Simulation summary

FeIn3 (P4_2/mnm) by r²SCAN → magnetization M 0.5 μB/atom
Cu2O19Rb2Si8 (P2_1/m) by r2SCAN+U → Cu-site V_zz -10.2 ×10²¹ V/m², Cu quadrupolar asymmetry parameter η_Q 0.02, modulus of the copper nuclear quadrupole coupling e²Qq/h 54.4 MHz, highest ν_NQR(Cu) 27.2 MHz
N2Sn5Sr6 (Pmmn) by r²SCAN → average Bader volume per Sr atom 21.6 Å^3, average Bader volume per Sn atom 42.5 Å^3, average Bader volume per N atom 22.5 Å^3
Al3CrSc2 (P6_3/mmc) by r²SCAN → reflectivity at 450 nm 52 %, reflectivity at 550 nm 54 %, reflectivity at 633 nm 56 %, reflectivity at 650 nm 57 %
KIBr (C2/m) by r2SCAN+rVV10 → average Bader volume per K atom 21.8 Å^3, average Bader volume per I atom 49.7 Å^3, average Bader volume per Br atom 42.6 Å^3
BiGdO6RaSr (C2/c) by r²SCAN → average Bader volume per Ra atom 25.6 Å^3, average Bader volume per Sr atom 18.1 Å^3, average Bader volume per Gd atom 14.1 Å^3, average Bader volume per Bi atom 12.3 Å^3, average Bader volume per O atom 15.0 Å^3
RhSc2Zn16 (R3m) by r²SCAN → reflectivity at 450 nm 55 %, reflectivity at 550 nm 55 %, reflectivity at 633 nm 56 %, reflectivity at 650 nm 56 %
YAu2ZnAl (I-4m2) by r²SCAN → mean Bader charge on yttrium atoms 1.85 e, mean Bader charge on gold atoms -1.85 e, mean Bader charge on zinc atoms 0.20 e, mean Bader charge on aluminum atoms 1.66 e
FeInCrF6 (C2) by HSE → calculated smallest valence-to-conduction band separation at the same k-point 3.93 eV
double perovskite Ba2CaIrO6 by r²SCAN → ⟨μ_spin(Ir)⟩ including induced moments 2.82 μ_B
Tl2PtBr4Cl2 (C2/m) by r2SCAN+rVV10 → effective mass of electrons 0.54 m_0
NbSiTi2 (Cmcm) by r²SCAN → average Bader volume per Ti atom 12.1 Å^3, average Bader volume per Nb atom 19.9 Å^3, average Bader volume per Si atom 21.1 Å^3